| formula | space group | theory | volume [Å3/atom] |
|---|---|---|---|
| Ge2PbSi8Sn | No. 1 | LDA | 22.0 |
| AgBiF4 | No. 141 | r2SCAN+D4 | 15.0 |
| Al2S2Te | No. 9 | PBEsol | 23.9 |
| CN4Nb2Ta3 | No. 187 | r2SCAN | 10.9 |